Compound & Symmetry & Method & Computed band gap [eV] \\
\hline
HgCd$_2$SSe$_2$ & #44 & DFT-r2SCAN & 0.55 \\